DFT results

1. Ag₄Co₄Cu₃Ru [Cm]: HSE06 (remark: doubtful: it includes the strain energy of another functional's geometry) energy of formation 0.18 eV/atom